Simulation summary

CdSbO2F (space group P21/c) was studied in r2SCAN+rVV10, where its magnetic moment equals 0.00 μB per atom.
La4Bi2O (space group I4/mmm) was studied in r2SCAN+rVV10, where its magnetic moment equals 0.00 μB per atom.
BiTeSe4 (space group P2/m) was studied in r2SCAN+D3, where its magnetic moment equals 0.00 μB per atom.
Cu15Mg8Ge8MoTe32 (space group I-4) was studied in r2SCAN+rVV10, where its magnetic moment equals 0.00 μB per atom.
Within r2SCAN+rVV10, TlF (space group Pm-3m) is found to have a magnetic moment of 0.00 μB per atom.
CaSb2Te4 (space group R-3m) was studied in r2SCAN, where its magnetic moment equals 0.00 μB per atom.
Zr3Zn3N (space group Fd-3m) was studied in r2SCAN+rVV10, where its magnetic moment equals 0.00 μB per atom.
ordered Ba0.5Sr0.5Hf0.0625Ti0.9375O3 (space group Imm2) was studied in r2SCANh, where its magnetic moment equals 0.00 μB per atom.